HSE gives BaFe2O4 [R-3m] a calculated Eg of 3.27 eV.
HSE gives Fe2KS3 [No. 63] a calculated Eg of 2.35 eV.
r2SCAN+U predicts that ScCoCu2O5 [No. 64] has a calculated Eg of 1.39 eV.
r²SCAN gives RuMnMg2N4 [No. 10] a calculated Eg of 0.00 eV.